Calculated properties

formula, symmetry, functional, result
FeIn2Al2O6N, P63mc, r2SCAN+U, magnetization M 0.0 μB/atom
InWO3, C2/c, r2SCAN, mean atomic volume 14 Å3/atom